Calculated properties

PBEsol+DMFT at 600 K with a fixed double counting, paramagnetic run on Nb-Mn compound Nb3Mn (Immm, no. 71) finished: charge gap of the paramagnetic DMFT solution = 0.0 eV, DMFT quasiparticle mass enhancement m*/mb = 1.16, Sommerfeld coefficient γ per formula unit from DMFT = 7.1 mJ/(mol K²), DMFT local moment μ_loc (instantaneous) = 1.96 Bohr magnetons, long-lived local magnetic moment (DMFT) = 0.15 Bohr magnetons
r2SCAN meta-GGA run on CaMgZr2N4 (R-3m) finished: mass density = 5.09 g cm⁻³, energy relative to competing phases = 13 meV per atom, E_coh per atom = 5.97 eV/atom
r2SCAN meta-GGA run on Ti-Mo-Ni compound Ti4MoNi3 (Pmm2, no. 25) finished: total magnetic moment per atom = 0.0 Bohr magnetons per atom
r2SCAN meta-GGA run on Y2Si (P-31m) finished: mass density = 4.38 g cm⁻³, energy relative to competing phases = 64 meV per atom, E_coh per atom = 4.94 eV/atom, Fermi-level density of states = 0.55 per eV per atom
r²SCAN+rVV10 run on tetradymite-type Bi2Te2Se finished: mass density = 7.56 g cm⁻³, energy relative to competing phases = -12 meV per atom, E_coh per atom = 2.91 eV/atom; vs measured: density 8.08 g/cm³ (kawazulite, calculated from X-ray cell)
r2SCAN meta-GGA run on calcium fluoride CaF2 (P42/mnm, no. 136) finished: formation energy from the elements = -4.2 eV/atom; vs measured: CaF2 (Fm-3m): formation enthalpy -1219.6 kJ/mol
r2SCAN meta-GGA run on lithium iron aluminum hydride LiFeAlH6 (P31c, no. 159) finished: mass density = 2.29 g cm⁻³, energy relative to competing phases = -44 meV per atom, E_coh per atom = 2.88 eV/atom
r2SCAN meta-GGA run on copper scandium oxide Cu5ScO4 (P21/c, no. 14) finished: mass density = 5.45 g cm⁻³, energy relative to competing phases = 68 meV per atom, E_coh per atom = 4.77 eV/atom
r²SCAN+U run on Li3FeO4 (P2/c) finished: formation energy from the elements = -1.8 eV/atom
r²SCAN+rVV10 run on In2GeSe5 (P-1, no. 2) finished: total magnetic moment per atom = 0.0 Bohr magnetons per atom
r²SCAN+U run on KFe2OF5 (P4/mmm, no. 123), (110)-oriented surface finished: specific surface energy = 0.7 J m-2
r²SCAN+rVV10 run on cobalt rhodium zirconium telluride CoRhZrTe6 (Cm, no. 8) finished: maximum local magnetic moment = 1.34 Bohr magnetons, magnetization = 0.00 T, spin polarization ratio at the Fermi energy (absolute value) = 0.00 %, energy by which FM order is favored over the best competing order = -9 meV per magnetic atom
r2SCAN meta-GGA run on barium magnesium molybdenum oxide BaMgMoO5 (P-1, no. 2) finished: formation energy from the elements = -2.8 eV/atom
r2SCAN meta-GGA run on zinc zirconium nitride ZnZrN2 (Pna21, no. 33), (120)-oriented surface finished: specific surface energy = 1.6 J m-2
r²SCAN+rVV10 run on Mg3Sb2As4 (I4122) finished: total magnetic moment per atom = 0.0 Bohr magnetons per atom
r²SCAN+rVV10 run on zinc nickel sulfide Zn3NiS5 (Cmc21, no. 36) finished: calculated E_gap = 1.2 eV